Compound & Space group & Theory & Spectral width of the indefinite-permittivity range [eV] & Absorptive part ε$_{2}$ of the interband dielectric function averaged from 800 to 2500 nm \\
\hline
YZr3 & P63/mmc & DFT-r2SCAN & 0.00 & 45 \\
rhombohedral Mg$_{4}$Au$_{2}$Ga & No. 166 & DFT-r2SCAN & 0.00 & 53 \\
Sc5Cu4Zn & P4/mmm & DFT-r2SCAN & 0.00 & 21 \\
ScCoAs2 & P4/nmm & DFT-r2SCAN & 0.00 & 51 \\
orthorhombic BaBi$_{5}$ & No. 65 & r2SCAN+rVV10 & 0.00 & 52 \\
Ag3Zn4Al2 & C2/m & DFT-r2SCAN & 0.00 & 50 \\
monoclinic Ba$_{4}$Se$_{2}$BrCl & No. 10 & r2SCAN+rVV10 & 0.00 & 0.72 \\
monoclinic La$_{2}$IrGa$_{3}$ & No. 8 & DFT-r2SCAN & 0.00 & 44 \\
orthorhombic ScMgZr$_{2}$ & No. 25 & DFT-r2SCAN & 0.00 & 45 \\
Ca2Ir3ZnSi4 & P-4m2 & DFT-r2SCAN & 0.00 & 46 \\
hexagonal YNi$_{2}$Sn & No. 194 & DFT-r2SCAN & 0.00 & 28 \\
hexagonal LaY$_{2}$Mg$_{6}$ & No. 191 & DFT-r2SCAN & 0.00 & 42 \\